DFT results

PBE run on Fe2Co2N (iron cobalt nitride) (space group P4/mmm), -3.6% biaxial strain in (001), no Poisson relaxation finished: mean distance to the closest neighbouring atom = 1.978 angstrom, minimum first-shell distance around Co = 1.842 angstrom, longest Co–X distance (X = first-shell neighbor) = 2.592 angstrom
PBEsol run on Y3GaO6 (yttrium gallium oxide) (space group Cmc21), +1% strain along [001], no Poisson relaxation finished: mean distance to the closest neighbouring atom = 2.036 angstrom, minimum first-shell distance around Ga = 1.846 angstrom, longest Ga–X distance (X = first-shell neighbor) = 1.879 angstrom